| formula | symmetry | theory | remark | result | measured |
|---|---|---|---|---|---|
| Cs2NaCmF6 | Fm-3m | r2SCAN | - | calculated Eg^dir 4.87 eV | - |
| BaTm2Se4 | Pnma, no. 62 | HSE06 | 4f levels left out | calculated Eg^dir 2.10 eV | - |
| γ-Li2BeSiO4 | - | HSE06 | - | calculated Eg^dir 7.69 eV; calculated band gap in the presence of spin-orbit coupling 7.69 eV | - |
| Rb3NaHg2H8 | P-3m1, no. 164 | r2SCAN | - | calculated Eg^dir 3.60 eV; calculated band gap in the presence of spin-orbit coupling 3.52 eV | - |
| BaZnOSe | Cmcm, no. 63 | GW (G0W0 from r2SCAN) | - | calculated Eg^dir 3.54 eV; quasiparticle renormalization factor Z at the VBM 0.78; renormalisation factor Z at the conduction-band minimum 0.82; calculated band gap in the presence of spin-orbit coupling 3.50 eV; calculated spin-orbit-corrected direct band-gap energy 3.50 eV | - |
| C11H12O5N2 | P1, no. 1 | HSE06 | - | calculated Eg^dir 3.73 eV; calculated band gap in the presence of spin-orbit coupling 3.69 eV | - |
| Cs2PtU3O12 | R-3m, no. 166 | HSE06 | - | calculated Eg^dir 2.97 eV; calculated band gap in the presence of spin-orbit coupling 2.75 eV; calculated spin-orbit-corrected direct band-gap energy 2.77 eV | - |
| K3ScIn2O6 | C2/m, no. 12 | HSE06 | - | calculated Eg^dir 4.48 eV; calculated band gap in the presence of spin-orbit coupling 4.23 eV | - |
| La2O3 | R-3, no. 148 | HSE06 | - | calculated Eg^dir 5.20 eV; calculated band gap in the presence of spin-orbit coupling 4.94 eV | La2O3 (C-form, Ia-3): optical gap 5.6 eV (film, onset of strong absorption, UV absorption edge); La2O3 (P-3m1): band gap 5.5 eV |
| CsRb2CrH6 | Fm-3m, no. 225 | HSE06 | - | calculated Eg^dir 4.39 eV | - |
| Cs2GeI2Cl4 | I4/mmm, no. 139 | HSE06 | - | calculated Eg^dir 1.62 eV; calculated band gap in the presence of spin-orbit coupling 1.37 eV; calculated spin-orbit-corrected direct band-gap energy 1.37 eV | - |
| Cs2SnI3Cl | Immm | HSE06 | - | calculated Eg^dir 1.37 eV; calculated band gap in the presence of spin-orbit coupling 1.25 eV; calculated spin-orbit-corrected direct band-gap energy 1.25 eV | - |
| Re3IBr8 | Cm, no. 8 | r2SCAN+rVV10 | - | calculated Eg^dir 0.95 eV; calculated band gap in the presence of spin-orbit coupling 0.93 eV | - |
| Ag2SbBr5 | Cm, no. 8 | HSE06 | - | calculated Eg^dir 3.08 eV; calculated band gap in the presence of spin-orbit coupling 2.79 eV; calculated spin-orbit-corrected direct band-gap energy 3.04 eV | - |
| VMo2S4 | C2/c | HSE06 | - | calculated Eg^dir 1.12 eV | - |
| Li3Ra2TaN4 | C2/c, no. 15 | r2SCAN | - | calculated Eg^dir 2.70 eV; calculated band gap in the presence of spin-orbit coupling 2.67 eV | - |
| Tl2LaMnBr8 | P-1, no. 2 | HSE06 | - | calculated Eg^dir 0.98 eV; calculated band gap in the presence of spin-orbit coupling 0.75 eV | - |
| Ac6MoO12 | R-3, no. 148 | HSE06 | - | calculated Eg^dir 3.63 eV; calculated band gap in the presence of spin-orbit coupling 3.50 eV; calculated spin-orbit-corrected direct band-gap energy 3.53 eV | - |
| Nd2USe5 | Pnma | HSE06 | 4f levels left out | calculated Eg^dir 1.43 eV | - |
| AuI | P42/ncm, no. 138 | GW (G0W0 from r2SCAN) | - | calculated Eg^dir 2.78 eV; quasiparticle renormalization factor Z at the VBM 0.77; renormalisation factor Z at the conduction-band minimum 0.79; calculated band gap in the presence of spin-orbit coupling 2.33 eV; calculated spin-orbit-corrected direct band-gap energy 2.60 eV | - |
| RbFe(HPO3)2 | P63mc, no. 186 | HSE06 | - | calculated Eg^dir 3.74 eV | - |
| Ba2PI | R-3m, no. 166 | r2SCAN+rVV10 | - | calculated Eg^dir 1.45 eV; calculated band gap in the presence of spin-orbit coupling 1.42 eV | - |
| BaEr2Te4 | Pnma | HSE06 | 4f levels left out | calculated Eg^dir 1.34 eV; calculated band gap in the presence of spin-orbit coupling 1.11 eV; calculated spin-orbit-corrected direct band-gap energy 1.11 eV | - |
| Ta3Se2 | Aem2, no. 39 | HSE06 | - | calculated Eg^dir 0.24 eV; calculated band gap in the presence of spin-orbit coupling 0.00 eV | - |